At the PET-OMat-S (machine-learned potential) level, PdNiSi2(010) surface (Pmmn) (6.6 Å thick) shows an E_surf of 1.24 J/m^2.
At the DFT (PBE) level, the (100) surface of LaSi2TaO8 (I-4m2) (6.9 Å film) (remark: doubtful: it includes the strain energy of another functional's geometry) shows an E_surf of 0.39 J/m^2.
According to DFT (PBE), Pt2Si3(0001) surface (P6_3/mmc) (6.1 Å thick) has an E_surf of 1.15 J/m^2.
At the DFT (PBEsol) level, ordered Hf0.5Ti0.5Ge(010) surface (Amm2) (3.8 Å thick) shows an E_surf of 1.88 J/m^2.